h-boron nitride (space group P63/mmc), antisite N on the B sublattice neighboring B-site Mg, at the measured lattice, charge -1; DFT-r2SCAN (remark: such values missed their lab check); initial-state N 1s BE shift vs. pristine bulk (one atom, 1.0 Å from defect center) -1.84 eV; initial-state N 1s BE shift vs. pristine bulk (one atom at 1.8 Å from the defect center, lower-valued of 2 distinct environments there) -3.17 eV; N 1s BE(defective) − BE(pristine), initial state only, single atom, higher-valued of 2 kinds of site at 1.8 Å from the defect centre 2.34 eV; initial-state N 1s BE shift vs. pristine bulk (one atom, 2.1 Å from defect center) 0.16 eV; initial-state N 1s BE shift vs. pristine bulk (one atom, 2.5 Å from defect center) -3.12 eV; initial-state N 1s BE shift vs. pristine bulk (one atom, 3.0 Å from defect center) 0.14 eV